Simulation summary

Ag3In4Sn (space group P3m1), Pb substituting for In (next to 3 Ag and 9 In), 1 in 16 | r2SCAN+rVV10+SOC (remark: doubtful: it includes the strain energy of another functional's geometry) | ΔE_sub: 0.3 eV
rock-salt TiN (space group Fm-3m), Re_{Ti} center, on 1 of 16 sublattice sites | OFR2 (remark: doubtful) | ΔE_sub: 4.9 eV
IrSn (space group P-3m1), Sb substituting for Sn, 1 in 18 | PBEsol | ΔE_sub: -0.1 eV
In₂Al₃P₃Sb₂ (space group R3m), Ge_{In} center (next to 1 P and 3 Sb), on 1 of 8 sublattice sites | r2SCAN+D3(BJ)-ATM | ΔE_sub: 0.9 eV
ordered CoGa₀.₂₅Al₀.₇₅ (space group Pmmm), Fe_{Al} center (site 2 of 2), on 1 of 12 sublattice sites | LDA (remark: doubtful: it includes the strain energy of another functional's geometry) | ΔE_sub: 1.6 eV
Zr₅Ga₄ (space group P6₃/mcm), Pb_{Ga} center (8-fold site), on 1 of 16 sublattice sites | r2SCAN | ΔE_sub: 1.6 eV
Sr4Ag (space group R-3m), Au substituting for Ag, 1 in 7 | PET-OMAD-S (machine-learned potential) | ΔE_sub: -1.3 eV
w-BN (space group P63mc), In substituting for B, 1 in 36 | r2SCAN+SOC | ΔE_sub: 9.8 eV